DFT results

r2SCAN-D4//ωB97X-D3(BJ) predicts that the addition MoO2Cl2(g) + HCHO(g) → Mo(HCOO)(OH)Cl2(g) (remark: not checked against measurements) has an enthalpy of the singlet transition state for step 1 of 2 relative to the separated reactants at 298 K of 48.9 kJ mol⁻¹.

ωB97M-V//ωB97X-D3(BJ) gives the gas-phase abstraction pathway from MoO2I2 + H to MoO2I + HI (remark: this method missed its lab check on activation energies; the saddle lies below the separated products; part of the path wasn't followed, so the barrier may be higher; a far lower saddle may exist) a transition-state enthalpy at 298 K (relative to the separated reactants, doublet path) of -64.7 kJ/mol.

PBE0-D3(BJ)//ωB97X-D3(BJ) gives the insertion channel of the gas-phase SiH2 + HfF4 reaction leading to Hf(SiH2F)F3 (remark: the same calculation in ωB97M-V missed its lab check on activation energies) an enthalpy of the singlet transition state for step 2 of 2 relative to the separated reactants at 298 K of -120.0 kJ mol⁻¹.

r2SCAN-D4//ωB97X-D3(BJ) (ωB97X-V for some structures) predicts that gas-phase ligand exchange between WF6 and AlI3 to form WF5I and AlFI2 (remark: not checked against measurements; part of the path wasn't followed, so the barrier may be higher) has a 298 K enthalpy of the transition structure on the singlet PES relative to infinitely separated reactants of 23.8 kJ mol⁻¹.

PBE0-D3(BJ)//ωB97X-D3(BJ) predicts that the gas-phase reaction RuCp2 + Si(OH)3(Si(OH)3) → Ru(Si(OH)3)Cp + Si(OH)3(cyclo[CHCHCHCHCH]) (second reactant: a molecular model of an oxygen vacancy, which is an Si-Si bond; surface modeled: silica) (remark: not checked against measurements) has an enthalpy of the singlet transition state for step 2 of 2 relative to the separated reactants at 298 K of 129.0 kJ mol⁻¹.

ωB97M-V//ωB97X-D3(BJ) gives the gas-phase protolysis Mo(CH2CHCH2)Cp(CO)2 + HI → Mo(CH2CHCH2)I(CO)2 + CpH (remark: this method missed its lab check on activation energies; DFT didn't confirm the whole path; the saddle lies below the separated products; part of the path wasn't followed, so the barrier may be higher) a 298 K enthalpy of the transition structure on the singlet PES relative to infinitely separated reactants of 94.6 kJ mol⁻¹.

PBE0-D3(BJ)//ωB97X-D3(BJ) gives gas-phase ligand exchange between HfI4 and Al(CH3)3 to form Hf(CH3)I3 and Al(CH3)2I (remark: not checked against measurements; a lower saddle may exist; one step's saddle wasn't found in DFT) an enthalpy of the singlet transition state for step 2 of 2 relative to the separated reactants at 298 K of 0.4 kJ mol⁻¹.

PBE0-D3(BJ)//ωB97X-D3(BJ) (ωB97X-V for some structures) gives gas-phase ligand exchange between WCl6 and BH3 to form WHCl5 and BH2Cl (remark: not checked against measurements; one step's saddle wasn't found in DFT) an enthalpy of the singlet transition state for step 1 of 2 relative to the separated reactants at 298 K of 9.8 kJ mol⁻¹.

CCSD(T)//ωB97X-D3(BJ) predicts that gas-phase ligand exchange between MoOCl3 and BH3 to form MoH(O)Cl2 and BH2Cl (remark: not checked against measurements; its basis overbinds saddles with such heavy atoms, so the barrier is probably too low) has a transition-state enthalpy at 298 K (relative to the separated reactants, doublet path, step 2 of 2) of -66.0 kJ/mol.

CCSD(T)//ωB97X-D3(BJ) gives the gas-phase oxygen transfer WOF4 + CO → WF4 + CO2 (remark: the same calculation in ωB97M-V missed its lab check on activation energies; part of the path wasn't followed, so the barrier may be higher; a far lower saddle may exist; its basis overbinds saddles with such heavy atoms, so the barrier is probably too low) a 298 K enthalpy of the transition structure on the singlet PES relative to infinitely separated reactants of 183.7 kJ mol⁻¹.

PW6B95-D3(BJ)//ωB97X-D3(BJ) gives gas-phase ligand exchange between B(CH3)3 and Zn(C2H5)2 to form B(CH2CH3)(CH3)2 and Zn(C2H5)(CH3) (remark: not checked against measurements) an enthalpy of the singlet transition state for step 1 of 2 relative to the separated reactants at 298 K of 13.1 kJ mol⁻¹.

r2SCAN-D4//ωB97X-D3(BJ) predicts that gas-phase ligand exchange between HfCl4 and Zn(C2H5)2 to form Hf(C2H5)Cl3 and Zn(C2H5)Cl (remark: not checked against measurements; the saddle lies below the separated products; part of the path wasn't followed, so the barrier may be higher) has a 298 K enthalpy of the transition structure on the singlet PES relative to infinitely separated reactants of -22.6 kJ mol⁻¹.